HfZrO4 (space group Pc), sulfur-on-oxygen substitution, polar orthorhombic phase, Hf and Zr in alternate (001) planes, charge +3, spin 1/2, on the O site with 2 Hf and 1 Zr at a mean 2.11 Å, about C1 symmetry, nucleus: Zr with 7 O at 1.97 to 2.37 Å, 4.38 Å from the atom with the most spin | r²SCAN on HSE06 geometries (remark: this charge is never the stable one; the isotropic part is numerically unsure by about 3 MHz; the isotropic part lacks core polarization; in a test radical the isotropic part was over 25% off the all-electron value) | isotropic ⁹¹Zr HFCC: -4.62 MHz
first reaction intermediate for F⁻(aq) cleaving the Si-Si bond of SiH(SiH3)2-SiH3 (a silicon cluster model), 1 further explicit water, etchant at 1 mol/L, associative path; at this point: adduct | B3LYP-D4/C-PCM | Si–Si_LG distance (LG: leaving group): 2.342 Å | interatomic distance between Si and F in the new bond: 1.871 Å | angle between the newly formed bond and the leaving-group bond: 93 °
HfO2 (space group Pca2_1), aluminum-on-hafnium substitution neighboring an interstitial hydrogen atom, charge +1, spin 1/2, about C1 symmetry, nucleus: Al with 5 O at 1.85 to 1.97 Å and 1 H at 2.12 Å, part of the defect, 2.47 Å from the atom with the most spin | r²SCAN on HSE06 geometries (remark: a lower, rearranged state exists; the electron may be partly the host's own) | ²⁷Al nuclear quadrupole coupling constant (NQCC): 5.23 MHz | net unpaired spin inside the atomic Voronoi polyhedron: -0.001 electrons
amorphous oxide with a metal composition of In:Ga:Zn = 3:1:1, O atom (bonded to 3 In; 3.66 Å from the defect) at an O vacancy holding one H (charge +1; as H on metal; the missing O was bonded to 3 In and 1 Zn; nearest metals In at 2.1 Å, In at 2.2 Å, Zn at 2.2 Å, In at 2.4 Å and Ga at 2.9 Å) | HSE06 on r²SCAN geometries (remark: such values missed their lab check; a learned potential made the glass) | ¹⁷O quadrupole coupling constant (C_Q): 3.75 MHz
rock salt AlN with Be on 16.7% of the cation sites and Ti on 16.7% of the cation sites, stress-free, one quasi-random Al32Be8Ti8N48 cell | r²SCAN+rVV10 | ECN of N: 5.4 | average bond length of N: 1.990 Å
cubic GaAs, tin-on-gallium substitution neighboring the gallium vacancy, charge 0, spin 1, about Cs symmetry, nucleus: As with 3 Ga at 2.44 to 2.46 Å, 3.71 Å from the atom with the most spin, mean of 2 alike | PBEsol on HSE06 geometries (remark: probably depends on the cell's size; rough, as it's sensitive to the k-mesh) | ⁷⁵As NQCC: 17.4 MHz
theta-TaN, vacancy-assisted diffusion of substitutional molybdenum on tantalum sites, path: the lowest for long-range travel within one plane | GGA-PBEsol (remark: a rival form or path lies close; not checked against measurements) | Em(ΔV/V0 = -1.5%, hydrostatic strain): 3.916 eV | Em(ΔV/V0 = +1.5%, hydrostatic strain): 3.606 eV | migration barrier Em (ε_biaxial = -2%, (001) plane): 4.042 eV | migration barrier Em (ε_biaxial = +2%, (001) plane): 3.398 eV | Em under [100] uniaxial stress at -1% strain (most favourable orientation): 3.728 eV | Em under [100] uniaxial stress at +1% strain (most favourable orientation): 3.661 eV
Al(CH3)2Cl adsorbed on Al/Co-terminated CoAl(110) precovered with 6.6 CO per nm², 0.91 nm² cell | r²SCAN+rVV10//rev-vdW-DF2 (remark: the same calculation in rev-vdW-DF2 missed its lab check on clean surfaces; the slab's lower magnetic state isn't used) | E_ads (negative if bound): -1.12 eV